We ran LAK on r2SCAN geometries on an In atom (bonded to 6 O; 3.07 Å from the defect) at an O vacancy with one H 2.2 Å away (charge -1; as H on metal; the missing O was bonded to 2 In and 1 Zn; the metals nearest to the vacant site are In at 1.6 Å, Zn at 1.7 Å, In at 2.4 Å, Ga at 3.3 Å and In at 3.5 Å) in amorphous In-Ga-Zn oxide (In:Ga:Zn = 3:1:1) (remark: such values missed their lab check, which had only other elements; a learned potential made the glass; it may ionize in a larger cell; metals trap two of the electrons, and in HSE06 such forms are almost never as stable as charge +1) and found that its indium-115 quadrupolar coupling C_Q is 197 MHz.
We ran RPBE on diffusion of the pair of substitutional Cu and a vacancy on Rh sites in bulk CsCl-type RhAl (remark: not checked against measurements) and found that its diffusion barrier is 3.10 eV.
We ran rev-vdW-DF2//r2SCAN+rVV10 on the reaction O-H* + SiH(NMe2)3 → O-SiH(NMe2)2* + HNMe2 (first ligand exchange) on hydroxylated α-Al2O3(0001), with 5.1 terminal OH and 5.1 bridging OH per nm² (1.37 nm² cell) (remark: not checked against measurements) and found that its adsorption energy before reaction (negative if bound) is -0.89 eV, its ΔE_rxn from the separated reactants to the separated products is -1.04 eV, its energy of reaction from isolated reactants to isolated products, at the best site identified is -1.13 eV, its reaction energy excluding product desorption (separated reactants to adsorbed products) is -1.37 eV and its E_des of the gaseous product is 0.33 eV.
When Hf on Si's site next to S on O's site in alpha-quartz SiO2 (space group P3221) (charge +3, spin 1/2, about C1 symmetry, nucleus: O with 2 Si at 1.59 to 1.64 Å, 3.01 Å from the atom with the most spin) is calculated with PBEsol on HSE06 geometries, the a_iso(¹⁷O) is -6.27 MHz, the anisotropic part b of the ¹⁷O hyperfine interaction (A∥ = a_iso + 2b) is -2.37 MHz, the ¹⁷O quadrupole coupling constant is -5.57 MHz and the atomic spin population (Voronoi partitioning) is 0.015 electrons.
We ran HSE06 ΔSCF on r2SCAN+rVV10 geometries on a Cl atom (bonded to Cl) of intact adsorbed Cl2 on fluorinated m-HfO2(001) with 7.6 bridging F/nm² (coverage 0.95 per nm²) (remark: its lab check passed, but had no case like this; one of several forms of this termination; the surface is metastable, as it has a lower form; less sure, as electrons probably drifted into a level that the hole pulls down) and found that its Cl 2p3/2 BE (vs. E_vac of the adsorbate-free surface, one-point calibration to experiment) is 206.08 eV.
We ran r2SCAN ΔSCF on a Ga atom (with a share of the trapped electrons; neighbours O at 1.85 and 1.95 Å; nearest metal Zn at 2.43 Å; 3.57 Å from the defect) at interstitial H (charge -1; as a hydroxyl; nearest metals Ga at 2.4 Å, Zn at 2.4 Å, Zn at 2.5 Å, Ga at 3.0 Å and Ga at 3.4 Å) in amorphous Ga-Zn-O with Ga:Zn = 2:1 (remark: not checked against measurements; a learned potential made the glass; metals trap two of the electrons; includes a lasting rearrangement of the glass; without the cell's charged background, about 0.2 eV higher per unit of positive charge) and found that its gallium 2p core-level binding energy minus its mean value in the film without defects is -0.49 eV.
When the reaction Te-O + H2O → Te-OH + H-O of one molecule with one Te-O bond in amorphous phase of TeO2 (at one 2.13 Å bond picked for a low transition state, with the attacked Te bonded to 4 O, and the leaving O to 2 Te at an angle of 112° to the bond) is calculated with r2SCAN+rVV10 (remark: not checked against measurements; a learned potential made the glass; other bonds change too), the energy of the unreacted molecule adjacent to the bond vs. the isolated molecule and guest-free glass is -0.61 eV.
When N(B) in h-boron nitride (space group P63/mmc, hexagonal) (at the measured lattice, charge +1, spin 1/2, about D3h symmetry, nucleus: N with 3 B at 1.42 to 1.46 Å, 2.89 Å from the atom with the most spin, mean of 3 alike) is calculated with PBEsol on HSE06 geometries, the isotropic part of the nitrogen-14 hyperfine tensor is 0.47 MHz, the axial part b of the ¹⁴N hyperfine interaction (A∥ = a_iso + 2b) is 1.55 MHz, the quadrupolar coupling constant CQ for nitrogen-14 is 0.05 MHz and the atomic spin population (Voronoi partitioning) is 0.029 electrons.